First-principles data

SbPS (P1); LAK; computed band gap: 1.45 eV
InBiS₂ (C2/m), at 8 GPa; DFT (r2SCAN); computed band gap: 0.00 eV